Computed values

F_O in amorphous In-Ga-Zn-O (In:Ga:Zn = 2:2:1) (EF = EC, relative to ½F2 and ½O2, O site with In neighbors at 2.10, 2.11, 2.16 and 2.65 Å in the pristine host) was studied in HSE06 (relaxed in HSE06) (remark: a learned potential made the glass; not checked against measurements; one site in one model; includes a lasting rearrangement of the glass), where its energy required to form the defect in charge state +1 equals -0.83 eV and its energy required to form the defect in charge state -1 equals -0.27 eV.
Within HISS, interstitial molecular O2 in amorphous InGaZnO4 quenched at 3 K/ps (at a void-edge site hosting molecular O2 (S = 1) at q = 0, neither O coordinated to a metal, EF = EC, O2 gas reference) (remark: a learned potential made the glass; not checked against measurements, and a related check on crystals missed; without dispersion; one site in one model) is found to have an energy required to form the defect in charge state 0 of 0.51 eV, an energy required to form the defect in charge state -1 of -0.26 eV and an energy required to form the defect in charge state -2 of -0.85 eV.
interstitial-type H defect near the boundary of non-crystalline HfO2 on non-crystalline InGaZnO4 (5.8 Å into the amorphous InGaZnO4 from interface 1, bonded to 1 O at charge +1, bonded to 1 Ga + 1 In + 1 Zn at charge -1, Fermi level at the VBM of amorphous InGaZnO4, against H2 molecules) was studied in r²SCAN (remark: one site in one model; not checked against measurements), where its formation energy of the +1 charge state equals -2.17 eV and its formation energy of the -1 charge state equals 2.82 eV.
Within HSE, an interstitial O2 in amorphous InGaZnO_x (In:Ga:Zn = 3:1:2) (cavity-adjacent site, triplet η¹-O2 on Zn when q = 0, r(Zn–O) = 2.45 Å, terminal O not metal-coordinated, EC − EF = 0, relative to O2(g)) (remark: a learned potential made the glass; not checked against measurements, and a related check on crystals missed; without dispersion; one site in one model; includes a lasting rearrangement of the glass) is found to have an energy required to form the defect in charge state -1 of 0.97 eV.
an interstitial O2 in amorphous InGaZnO_x (In:Ga:Zn = 1:2:1) (at a site next to a void, relaxing in charge state 0 to triplet O2 with one O not bonded to any metal and the other bonded to Zn at 2.32 Å, Fermi level at the CBM, relative to O2 gas) was studied in HSE06 (relaxed in HSE06) (remark: a learned potential made the glass; not checked against measurements, and a related check on crystals missed; without dispersion; one site in one model), where its energy required to form the defect in charge state 0 equals 1.62 eV, its energy required to form the defect in charge state -1 equals 0.60 eV and its energy required to form the defect in charge state -2 equals 0.01 eV.
interstitial H near the interface of amorphous SiO2 on amorphous InGaZnO4 (model 2) (5.0 Å into the amorphous SiO2 from interface 2, bonded to 1 O at charge +1, bonded to 1 Si at charge -1, Fermi level at the VBM of amorphous InGaZnO4, against H2 molecules) was studied in r²SCAN (remark: one site in one model; not checked against measurements), where its formation energy of the +1 charge state equals -1.36 eV, its formation energy of the 0 charge state equals 2.87 eV and its formation energy of the -1 charge state equals 3.93 eV.
Within r²SCAN, nitrogen substituting for oxygen in amorphous gallium zinc oxide with Ga:Zn = 2:1 (O site originally coordinated by three Ga at 1.89, 1.93 and 1.96 Å, Fermi level at the CBM, relative to ½N2 and ½O2) (remark: a learned potential made the glass; not checked against measurements, and a related check on crystals missed; a single hole may be bound too weakly; one site in one model) is found to have an energy required to form the defect in charge state 0 of 4.57 eV.
CCHCHCC(C)O adsorbed on Ir(211) was studied in RPBE//rev-vdW-DF2 (remark: the same calculation in rev-vdW-DF2 missed its lab check), where its reaction energy to form it from the gases CH4, H2O and H2 equals 8.69 eV.